Within r2SCAN, InGa2P3 (C222) is found to have a volume of 22.0 Å³ per atom.
Within PBEsol, VNbSiN (R3m) (pressure: 4.5 GPa) is found to have a volume of 12.1 Å³ per atom.